Simulation summary

Within HSE, substitutional Cd on the Pd site in Ni7 Pd1 (Fm$\bar{3}$m, No. 225) (1 out of 4) (remark: doubtful: the run may have ended in a false, metastable or unconverged electronic or spin state) is found to have a density of states within about 0.4 eV of the Fermi energy of 0.392 states/eV per atom, a net spin magnetic moment per cell of 26.37 μB and a highest spin moment of any atom of 1.137 μB. Within GGA-PBEsol, Mg1 Sc1 Zr1 (P4/nmm, No. 129) is found to have a density of states within about 0.4 eV of the Fermi energy of 0.949 states/eV per atom. P substituting for Te (next to 2 Cd and 2 Zn) in CdZn2SeTe2 (Cm) (1 in 12) was studied in HSE, where its calculated largest spacing between adjacent energy levels near the Fermi level equals 1.561 eV and its calculated gap between the highest occupied and lowest unoccupied levels equals 0.000 eV. Within DFT-LDA, the (11$\bar{2}$0) facet of ordered Zr$_{0.5}$Ti$_{0.5}$B$_{2}$ (P6/mmm, No. 191) (d$_{slab}$ = 4.6 Å) (remark: doubtful) is found to have a density of states within about 0.2 eV of the Fermi energy of 0.421 states/eV per atom. A neutral missing Ag atom in Ag1 Br3 Mn1 (C2/m, No. 12) (30-atom simulation cell) was studied in PBEsol+DMFT, where its largest screened d-shell local moment in the paramagnetic phase equals 4.826 μB and its max. d-shell μ$_{inst}$ equals 4.844 μB. Within HSE, the (110) surface of Ag2PdSnF8 (P-1) (3.7 Å film) is found to have an electron affinity (EA) of 4.56 eV. Within evGW@r2SCAN, Pb substituting for Na (site 2 of 2) in Na3LiI4 (Cmmm) (1 in 12) is found to have a calculated largest spacing between adjacent energy levels near the Fermi level of 2.975 eV and a calculated gap between the highest occupied and lowest unoccupied levels of 2.613 eV. Within r²SCAN, PtAg2Cu5 (Cm) is found to have a calculated bandgap of 0.00 eV. A neutral Ag-on-Rh antisite in Ag1 Ba8 Rh3 (R$\bar{3}$m, No. 166) (24-atom simulation cell) was studied in HSE, where its density of states within about 0.4 eV of the Fermi energy equals 0.538 states/eV per atom. ordered CoSe$_{1.75}$S$_{0.25}$ (R3, No. 146) was studied in SevenNet-0 (machine-learned potential), where its polycrystalline transverse sound velocity equals 2.477 km s⁻¹ and its Debye temperature from elastic wave velocities equals 325.7 K. ordered In$_{0.375}$Ga$_{0.125}$Al$_{0.5}$Sb$_{0.125}$As$_{0.875}$ (Pm, No. 6) was studied in r²SCAN, where its atomic volume equals 25.6 Å³ per atom. The (10$\bar{1}$0) facet of Au1 Co1 S2 (R$\bar{3}$m, No. 166) (d$_{slab}$ = 4.8 Å) was studied in PBEsol+SOC, where its magnetization M equals 0.12 μB per atom. Substitutional Pb on the Sn site (next to 8 In and 4 Sn) in In4 Sn5 (I4/mmm, No. 139) (1 out of 15) was studied in vdW-DF2 (remark: doubtful), where its density of states within about 0.4 eV of the Fermi energy equals 0.466 states/eV per atom. The (11$\bar{2}$0) facet of Al2 Co1 Cu1 Ni1 (P3m1, No. 156) (d$_{slab}$ = 7.8 Å) was studied in r²SCAN, where its surface energy per unit area equals 1.76 J m-2. Substitutional Ga on the W site in wolframite NiWO$_{4}$ (1 out of 4) was studied in SOGGA (remark: not the ground state), where its net spin magnetic moment per cell equals 5.002 μB and its highest spin moment of any atom equals 1.429 μB. Within HSE, Ag1 In2 Na1 Te4 (I$\bar{4}$2m, No. 121) is found to have an atomic volume of 36.0 Å³ per atom. The (1 1 0) facet of Ba5 Mg1 Sr4 (P4/mmm, No. 123) (d$_{slab}$ = 6.1 Å) was studied in DFT-LDA, where its calculated bandgap equals 0.00 eV. Within HSE, Pd5 Sn1 Y1 (P4/mmm, No. 123) is found to have an E$_{form}$ of -0.91 eV atom⁻¹. The (0 1 0) facet of As1 B4 P2 Sb1 (Cm, No. 8) (d$_{slab}$ = 5.0 Å) was studied in HSE03, where its calculated bandgap equals 0.38 eV. The (10$\bar{1}$0) facet of Ge1 Ir1 Mg1 (P$\bar{6}$2m, No. 189) (d$_{slab}$ = 11.4 Å) was studied in GGA-PBEsol, where its surface energy per unit area equals 1.72 J m-2. The (1 0 0) facet of Co1 Ir3 (I4/mmm, No. 139) (d$_{slab}$ = 3.7 Å) was studied in PBEsol+DMFT, where its largest screened d-shell local moment in the paramagnetic phase equals 1.558 μB, its max. d-shell μ$_{inst}$ equals 1.891 μB and its QP mass enhancement equals 3.346. Within r²SCAN, Nb1 Si10 W4 (I4/mmm, No. 139) is found to have a lattice parameter a of 3.221 angstrom and a lattice constant c of 39.45 angstrom. Within GAM, a neutral Al vacancy in Sc3Al3WO12 (R3) (38-atom cell) is found to have a net spin magnetic moment per cell of 1 μB and a highest spin moment of any atom of 0.663 μB. Within GGA-PBEsol, SrLa2ZrO6 (R3) is found to have an atomic volume of 15.7 Å³ per atom. Within PET-MAD-S 1.6 (machine-learned potential), the (11$\bar{2}$0) facet of Pt1 Se1 Te1 (P3m1, No. 156) (d$_{slab}$ = 9.9 Å) is found to have a surface energy per unit area of 0.95 J m-2. Fe7 Ga3 (C2/m, No. 12) was studied in GGA-PBEsol, where its longitudinal sound velocity v$_{l}$ (polycrystalline) equals 5.633 km s⁻¹, its polycrystalline transverse sound velocity equals 2.765 km s⁻¹ and its Debye temperature from elastic wave velocities equals 406.7 K. SrAu8Ag3 (Cm) was studied in optPBE-vdW, where its density of states within about 0.4 eV of the Fermi energy equals 0.247 states/eV per atom. Substitutional Ga on the Al site in Al4 Cu1 Ir1 Ru2 (P4/mmm, No. 123) (1 out of 16) was studied in r2SCAN-L, where its density of states within about 0.4 eV of the Fermi energy equals 0.316 states/eV per atom. Within GGA-PBEsol, substitutional K on the Ba site in Ba1 Ga1 Pt1 Sn2 (I4mm, No. 107) (1 out of 5) is found to have a substitution energy E$_{sub}$ of 1.91 eV. Within GGA-PBEsol, the (1 0 0) facet of As4 B2 In3 P1 (Imm2, No. 44) (d$_{slab}$ = 5.7 Å) is found to have a density of states within about 0.2 eV of the Fermi energy of 0.219 states/eV per atom. Substitutional Si on the Fe site in B2 CoFe (Pm$\bar{3}$m, No. 221) (1 out of 16) was studied in r²SCAN, where its substitution energy E$_{sub}$ equals -0.61 eV. LiCu4Zn4 (I4/mmm) was studied in DFT-LDA (remark: doubtful: it includes the strain energy of another functional's geometry), where its E$_{form}$ equals -0.10 eV atom⁻¹.